Calculated properties

A Te-on-Br substitution (Te_Br) in Sr2H2BrI in P4mm (1/4 substitution) was studied in AM05, where its M_tot per cell equals 0.926 μ_B and its largest on-site spin moment equals 0.428 μ_B. Zn substituting for Cu in L10 AuCu in P4/mmm (1 in 16) was studied in r2SCAN+rVV10, where its electronic DOS in a window of about ±0.4 eV centered on the Fermi energy equals 0.273 states/eV per atom. A neutral Ca monovacancy (V_Ca) in Co2CaSiGe in I4mm (25-atom cell, μ_i = μ_i(pure element)) was studied in PET-MAD-S 1.6 (machine-learned potential), where its formation energy equals 3.3 eV. Within HSE12+SOC, a nanosheet of ordered SnS1.6Se0.4 in C2/m (2-layer) is found to have an ionization potential of 6.9 eV. Within HSE, an Al-on-In substitution (Al_In) (site 1 of 3) in ordered Sc0.2In0.6Ga0.2N in R3m (1/9 substitution) is found to have a calculated largest energy gap near the Fermi level of 1.645 eV and a calculated HOMO-LUMO energy gap ΔE_HL of 1.645 eV. Within HSE, a Si-on-C substitution (Si_C) (site 1 of 2) in Hf4C3O in Cmmm (1/12 substitution) is found to have an electronic DOS in a window of about ±0.4 eV centered on the Fermi energy of 0.190 states/eV per atom. A Ti-on-Lu substitution (Ti_Lu) in ScLuLa2O6 in P-6m2 (1/4 substitution) was studied in r2SCAN+D3(BJ)-ATM, where its calculated largest energy gap near the Fermi level equals 2.810 eV and its calculated HOMO-LUMO energy gap ΔE_HL equals 0.564 eV. Within HISS, a nanosheet of CrPS3Te in C2/m (2-layer) (remark: doubtful) is found to have a direction-averaged hole mass m_h (harmonic mean) of 1.378 m0. A Mo-on-Cd substitution (Mo_Cd) in stannite SnCdCu2Te4 (1/4 substitution) was studied in r2SCAN+rVV10, where its energy of substitution equals 2.5 eV. MgCdZnSe3 in Imm2 was studied in HSE, where its calculated energy gap equals 2.3 eV. The (110) facet of iron disilicide (FeSi2) in P4/mmm (9.5 Å thick) was studied in optB86b-vdW (remark: doubtful: it includes the strain energy of another functional's geometry), where its E_surf equals 2.0 J/m2. Within HSE, a neutral Zr monovacancy (V_Zr) (site 2 of 2) in a sheet of TaZr3Se8 (36-atom cell, μ_i = μ_i(pure element)) (remark: doubtful: it includes the strain energy of another functional's geometry) is found to have a formation energy of 6.4 eV. Within r²SCAN, a neutral Ga monovacancy (V_Ga) (site 2 of 5) in Ga7Ca2Ge in P-4m2 (periodic cell with 30 atoms) is found to have an electronic DOS in a window of about ±0.4 eV centered on the Fermi energy of 0.262 states/eV per atom. The (001) surface of CaPtGa2 in Cmcm (13.8 Å film) was studied in HSE (remark: doubtful), where its electronic DOS in a window of about ±0.2 eV centered on the Fermi energy equals 0.382 states/eV per atom. BiPtSe in P213 was studied in MS-PBEl (remark: doubtful: it includes the strain energy of another functional's geometry), where its formation enthalpy equals -0.3 eV/atom. Within SevenNet-l3i5 (machine-learned potential), CaNi3 in R-3m is found to have a volume of 14 Å3/atom.